First-principles data

DFT-LDA run on GeSbTe3 in R3m, uniaxially strained by -0.8% along [1-100] (remark: without LO-TO splitting) finished: highest zone-center phonon = 187 cm-1
WC run on ReV in Pm-3m finished: density of states within about 0.2 eV of the Fermi level = 0.490 states/eV per atom, mean Fermi velocity = 5.108 10⁵ m/s
DFT (PBEsol) run on IrBa2H5 in I4mm finished: elastic constant C33 = 73.84 GPa, elastic constant C44 = 15.24 GPa, Poisson's ratio (Hill average) = 0.296, longitudinal speed of sound in a polycrystal = 3.189 km/s, transverse speed of sound in a polycrystal = 1.717 km/s, elastic Debye temperature = 227.8 K
r2SCAN meta-GGA run on ditungsten boride (W2B) in I4/mcm, biaxial ε∥ = -1.5%, (110) plane finished: lattice constant a = 5.553 Å, lattice constant c = 4.686 Å, density = 17.41 g/cm³, mean distance to the nearest neighbour = 2.362 Å, shortest distance from B to its first shell of neighbours = 2.343 Å, longest distance from B to its first shell of neighbours = 2.390 Å [expt.: unstrained W2B (tI12, I4/mcm): a = 5.56 Å; unstrained W2B (tetragonal, I4/mcm): density 17.09 g/cm³ (theoretical (X-ray) density)]
r2SCAN meta-GGA run on Zn5S2Se3 in Imm2, -2.4% uniaxial strain along [010] finished: lowest optical phonon at the zone centre (negative if imaginary) = 53.65 cm⁻¹, mean electronic relative permittivity = 6.016, long-wavelength refractive index (mean over directions) = 2.453
HISS+SOC run on Ba2RbO6At in R-3 finished: calculated smallest direct gap = 4.633 eV, hole mass (harmonic mean over directions) = 1.813 m_e
DFT-LDA run on Cs2LiBiCl6 in Fm-3m finished: volume = 27.1 Å³/atom
DFT (PBEsol) run on AlZn2LiO4 in I-42m finished: elastic Debye temperature = 492.1 K
DFT (PBEsol) run on Au3RhHf2 in P4mm, uniaxially strained by -1% along [110] (remark: without LO-TO splitting) finished: highest zone-center phonon = 170 cm-1
DFT (PBEsol) run on Nb2KCsO6 in R3m finished: mean electronic relative permittivity = 5.234, long-wavelength refractive index (mean over directions) = 2.288, birefringence (extraordinary less ordinary index) = -0.148
DFT (PBEsol) run on NaRhGa in P4/nmm finished: lowest optical phonon at the zone centre (negative if imaginary) = 99.95 cm⁻¹
DFT (PBEsol) run on ZnZrO3 in R-3 finished: density = 5.870 g/cm³, mean distance to the nearest neighbour = 2.038 Å, lattice constant a = 5.358 Å, lattice constant c = 13.97 Å, mean distance from the Zr site to its 6 nearest neighbours = 2.107 Å
RPA@r²SCAN run on zinc germanate (Zn2GeO4) in Cmmm finished: formation energy = -1.72 eV/atom
GFN1-xTB (tight binding) run on ordered AlAs0.8Sb0.2 in R3m finished: volume = 22.4 Å³/atom
TM run on ZnCo2Cr in Fm-3m finished: density of states within about 0.2 eV of the Fermi level = 1.082 states/eV per atom, mean Fermi velocity = 1.359 10⁵ m/s, spin polarisation near the Fermi level = 83.23 %, largest spin moment on one atom = 0.827 μB
HSE06 hybrid DFT run on AlGeP in Cm finished: volume = 21.4 Å³/atom